Simulation summary

Calculations on a 2D sheet of HfSTe (two monolayers stacked with a 180° twist, tellurium above sulfur) with PBE+D3(BJ) yield a near-Fermi-level density of states (DOS, window half-width ≈ 0.2 eV) of 0.217 states/eV per atom and a bilayer binding energy of 0.280 J/m^2.
With DFT-LDA, we obtain for a sheet of GeSb2S4 (two layers, parallel, S over a deeper S) a near-Fermi-level density of states (DOS, window half-width ≈ 0.2 eV) of 0.109 states/eV per atom.
Calculations on a 2D sheet of ZrTe2 (bilayer, 180° twist, Te above subsurface Te) with optB88-vdW yield a near-Fermi-level density of states (DOS, window half-width ≈ 0.2 eV) of 0.319 states/eV per atom.
Calculations on a 2D sheet of Al2GeI2 (bilayer, parallel stacking, I over Ge) with PBE+D3(BJ) yield a near-Fermi-level density of states (DOS, window half-width ≈ 0.2 eV) of 0.213 states/eV per atom and a bilayer binding energy of 0.273 J/m^2.